At the DFT-HSE06 level, Mo6RuNi (Pm-3) shows a density of states within about 0.2 eV of the Fermi level of 0.823 states/eV per atom.

According to r2SCAN+rVV10+SOC, cubic In₄Sn₄Bi₃Sb (P4̄3m, cubic) (remark: doubtful) has a density of states within about 0.4 eV of the Fermi level of 0.430 states/eV per atom.

At the vdW-DF3-opt1 level, orthorhombic Hf₃TiCN₃ (Amm2, orthorhombic) shows a density of states within about 0.2 eV of the Fermi level of 0.308 states/eV per atom.

At the CHGNet 0.3.0 (machine-learned potential) level, trigonal RbNiAsF₆ (P3, trigonal) (fixed RbNiSbF₆ cell) shows a lowest optical phonon at the zone centre (negative if imaginary) of 36.24 cm⁻¹.

According to DFT-HSE06, triclinic Cd₅STe₂Se₂ (P1, triclinic) has a density of 5.469 g/cm³, a mean distance to the nearest neighbour of 2.647 Å, a lattice constant a of 6.260 Å, a lattice constant b of 7.660 Å, a lattice constant c of 7.656 Å and a mean distance from Te to its 4 nearest neighbours of 2.823 Å.

At the DFT-PBEsol level, rhombohedral SrAg₆F₈ (R3̄, rhombohedral) (remark: doubtful: it relaxed to a cell whose proportions differ from the given one's by over 8%) shows a lowest optical phonon at the zone centre (negative if imaginary) of 38.60 cm⁻¹, a mean electronic relative permittivity of 4.170 and a long-wavelength refractive index (mean over directions) of 2.042.

At the DFT-HSE06 level, Zn₂SiO₄-III (Pnma, orthorhombic) (+1.5% [001]/[010] shear strain) shows a calculated smallest direct gap of 4.659 eV, an energy relative to the unstrained cell of 0.393 meV/atom and a shear stress of 0.673 GPa. Experiment gives unstrained Zn2SiO4 (willemite, R-3) a band gap of 5.4 eV.

At the SevenNet-0 (machine-learned potential) level, La3InC (Pm-3m) shows a highest zone-centre vibration of the computed cell of 336.8 cm⁻¹.

At the GW (G₀W₀@LDA) level, rock salt AlN (under biaxial strain of -1% in the (110) plane) shows a calculated band gap of 6.2 eV. When unstrained AlN (hexagonal, P63mc) is measured, the band gap is 5.9 eV (293 K).

At the DFT-r2SCAN level, Ag2ZnSnS4 (I-42m) shows a formation energy of -0.5 eV per atom.

At the PET-MAD-S 1.6 (machine-learned potential) level, tetragonal AgIn₅S₈ (P4̄2m, tetragonal) shows an elastic constant C44 of 17.15 GPa, a Poisson's ratio (Hill average) of 0.306, a longitudinal speed of sound in a polycrystal of 3.429 km/s, a transverse speed of sound in a polycrystal of 1.812 km/s and an elastic Debye temperature of 204.1 K.

At the PET-OMAD-S (machine-learned potential) level, monoclinic Li₂MgGeS₂Se₂ (C2, monoclinic) shows a volume of 22 Å³ per atom.

At the DFT-PBEsol level, tetragonal Mg₂Cd₃Se₅ (I4̄m2, tetragonal) (under biaxial strain of -0.5% in the (001) plane) (remark: doubtful) shows a static dielectric constant of 9.

At the bond-order (force field) level, CdTe (+2% equibiaxial strain in (110), other strain components zero) shows an energy relative to the unstrained cell of 7.027 meV/atom and a mean in-plane stress, positive in tension of 1.588 GPa.

At the MACE-MPA-0 (machine-learned potential) level, tetragonal MoPt₃ (I4/mmm, tetragonal) shows a lowest optical phonon at the zone centre (negative if imaginary) of 98.69 cm⁻¹.

At the MACE-MPA-0 (machine-learned potential) level, monoclinic PbSi₄O₉ (C2, monoclinic) shows a formation energy of -2.7 eV per atom.

According to SevenNet-l3i5 (machine-learned potential), Ba4SbTe2I (I4/mmm) has a lowest optical phonon at the zone centre (negative if imaginary) of 24.14 cm⁻¹.

According to SevenNet-0 (machine-learned potential), tetragonal HfCu₂ (I4/mmm, tetragonal) has a volume of 15 Å³ per atom.

According to r2SCAN+D3(BJ), Mg2Al2S2Se3 (P-3m1) has a formation energy of -1.4 eV per atom.

According to PET-OMat-S (machine-learned potential), tetragonal Mo₃Al₂Cu₃ (P4̄m2, tetragonal) has a lowest optical phonon at the zone centre (negative if imaginary) of 89.29 cm⁻¹.

At the DFT-PBEsol level, hexagonal LaPdPb (P6₃mc, hexagonal) shows a density of states within about 0.2 eV of the Fermi level of 0.596 states/eV per atom.

At the GW (G₀W₀@HSE06) level, tetragonal Al₂TeSe₄ (I4/m, tetragonal) (uniaxial strain ∥ [110]: -1%) shows a calculated smallest direct gap of 3.127 eV.

According to DFT-r2SCAN, tetragonal GeSi₇ (P4̄m2, tetragonal) (+4.5% equibiaxial strain in (001), other strain components zero) has a mean distance to the nearest neighbour of 2.434 Å, a shortest distance from Si to its first shell of neighbours of 2.428 Å and a longest distance from Si to its first shell of neighbours of 2.461 Å.

According to DFT-PBEsol, hexagonal HfTaCS (P6̄m2, hexagonal) has a volume of 14 Å³ per atom.